compound  space group  case  method  result
Li3Ir  Fm-3m  -  r2SCAN  volume 13.0 Å³ per atom
VNi₂Rh  I4/mmm  -  r2SCAN  volume 11.8 Å³ per atom
KMn₂O₄  C2/m  -  PBE  volume 13.4 Å³ per atom
Rb₂Si₃Cl₁₄  P4̄2m  -  r2SCAN+rVV10  crystal density 1.89 g/cm³; energy above the convex hull of competing phases 66 meV atom⁻¹; cohesive energy 3.42 eV atom⁻¹
NaLaCl₄  P3  NSP calculation  r2SCAN+rVV10  heat of formation -2.62 eV atom⁻¹
MgMnGe  P4/nmm  -  r2SCAN  volume 18.4 Å³ per atom
CuHgPS₄  Pc  -  r2SCAN+rVV10  calculated minimum vertical gap between the valence and conduction bands 1.17 eV
TlMoO₃  P4mm  -  r2SCAN  crystal density 7.00 g/cm³; cohesive energy 4.90 eV atom⁻¹
Rh2InAl  Fm-3m  -  r2SCAN  crystal density 9.67 g/cm³; cohesive energy 4.97 eV atom⁻¹; density of states at the Fermi level 0.40 per eV per atom
B2 AuZn  Pm-3m  -  r2SCAN  shear modulus of elasticity 21 GPa; tensile modulus 61 GPa
FeTcO₃  Cc  -  r2SCAN+U+rVV10  net magnetization 0.00 Bohr magnetons per atom
BeCr₂F₇  C2/c  -  r2SCAN+U  net magnetization 0.70 Bohr magnetons per atom